Calculated properties

HSE06 run on o-HfO2 in Pca2_1, Si replacing Hf paired with Sc replacing Hf, charge 0, spin 1/2, about C1 symmetry, nucleus: Hf with 7 O at 2.01 to 2.65 Å, 2.65 Å from the atom with the most spin, mean of 2 alike (remark: a lower, rearranged state exists; the electron may be partly the host's own; the isotropic part lacks core polarization) finished: ¹⁷⁷Hf isotropic hyperfine parameter a_iso = -5.80 MHz, dipolar ¹⁷⁷Hf hyperfine coupling constant T (A∥ = a_iso + 2T) = 0.16 MHz